{"compound": "the gas-phase reaction BCl2(NiPr2) → BCl2 + NiPr2", "method": "ωB97M-V//PBE0-D3(BJ)", "remark": "not checked against measurements", "bond dissociation enthalpy at 298 K [kJ mol⁻¹]": 515.0, "reaction free energy at 298 K and 1 bar [kJ mol⁻¹]": 454, "reaction free energy at 500 K and 1 bar [kJ mol⁻¹]": 411, "reaction free energy at 700 K and 1 bar [kJ mol⁻¹]": 370}
{"compound": "MoCp(CO)2(NO) adsorbed on Mo(321)", "method": "r2SCAN+rVV10//rev-vdW-DF2", "remark": "the same calculation in rev-vdW-DF2 missed its lab check on binding energies", "ΔG_ads (harmonic approximation, 200 °C, 10 Pa) [eV]": -5.50, "ΔG_ads (harmonic approximation, 300 °C, 10 Pa) [eV]": -5.15, "ΔG_ads (harmonic approximation, 400 °C, 10 Pa) [eV]": -4.80}
{"compound": "the gas-phase reaction Ir(EtCp)(CO)2 + NH3 → Ir(NH2)(CO)2 + EtCpH", "method": "ωB97M-V//PBE0-D3(BJ)", "remark": "not checked against measurements", "ΔrH(298 K) [kJ mol⁻¹]": 167.1, "reaction free energy at 298 K and 1 bar [kJ mol⁻¹]": 158, "reaction free energy at 500 K and 1 bar [kJ mol⁻¹]": 151, "reaction free energy at 700 K and 1 bar [kJ mol⁻¹]": 143}
{"compound": "near-surface diffusion of C deeper into Co/Si-terminated CoSi2(110)", "system": "1.2 carbon atoms nm⁻², surface to subsurface (depth ≤ 2.15 Å), most stable site in each region", "method": "r2SCAN+rVV10 + harmonic transition-state theory on rescaled rev-vdW-DF2 geometries and vibrations", "remark": "not checked against measurements; a lower route may have been missed", "base-10 logarithm of the rate constant in s⁻¹ at 200 °C": 3.4, "base-10 logarithm of the rate constant in s⁻¹ at 300 °C": 5.1, "base-10 logarithm of the rate constant in s⁻¹ at 400 °C": 6.3}
{"compound": "Sb adatom on free-standing penta-PdSe2 monolayer", "method": "r2SCAN+rVV10", "remark": "not checked against measurements", "E_f(q = 0), referenced to bulk Sb [eV]": 0.89}
{"compound": "N on O's site in amorphous Ga-Zn oxide (Ga:Zn = 2:1)", "system": "at an O site originally bonded to Ga at 1.82 Å, Ga at 1.84 Å, Zn at 1.95 Å", "method": "HSE06 (relaxed in HSE06)", "remark": "a learned potential made the glass; not checked against measurements, and a related check on crystals missed; the RPA puts such levels lower in energy; one site in one model", "(+/-) charge transition level below the CBM [eV]": 1.30}
{"compound": "Ag_4 cluster adsorbed on a freestanding MoS2 monolayer with a top-side S vacancy concentration of 1/16", "system": "minimum-energy configuration found, non-reacted with the surface", "method": "HSE06+D3(BJ)//r2SCAN+rVV10", "remark": "the same calculation in r2SCAN+rVV10 missed its lab check", "energy released per atom on forming the adsorbed cluster from free gas-phase atoms (positive if exothermic) [eV]": 2.22}
{"compound": "Ir(111)-(2×2) with 0.25 ML of O in fcc sites", "system": "C atom (in C2H5; bonded to 3 H and C; one of 2 alike) of reacted GaEt3 (split into C2H5Ga (on Ir and O), C2H5 (on O) and C2H5 (on Ir)), areal coverage of 0.98 per square nanometer", "method": "RPBE ΔSCF on r2SCAN+rVV10 geometries", "remark": "its lab check passed, but had no case like this; other products may be lower", "C 1s core-electron binding energy (CEBE) from EF on a scale anchored to one measured line [eV]": 283.57}